Computed values

tin diselenide (Pa-3) by PBE+D3(BJ) -> energy relative to the octahedral (1T) structure 199.7 meV/atom
hafnium disulfide (P6$_{3}$/mmc) by revTPSS (remark: doubtful: it includes the strain energy of another functional's geometry) -> energy relative to the octahedral (1T) structure 214.2 meV/atom